First-principles data

MgV2Cl6 (C2/m) was studied in r²SCAN+U+rVV10, where its hole mass (along b) equals 7.3 m_e and its hole mass (at 3° from a) equals 14 m_e. Within DFT-r2SCAN, Na3RhTi2S6 (C2/m) is found to have a hole mass (along c) of 0.82 m_e, a hole mass (normal to the bc plane) of 1.9 m_e and a hole mass (along b) of 2.4 m_e. Within DFT-r2SCAN, Gd2SnS5 (Pbam) is found to have a hole mass (along a) of 0.60 m_e, a hole mass (along c) of 1.5 m_e and a hole mass (along b) of 1.5 m_e. KLiZrSe3 (P21/m) was studied in r²SCAN+rVV10, where its hole mass (along [101]) equals 0.38 m_e and its hole mass (along b) equals 1.1 m_e.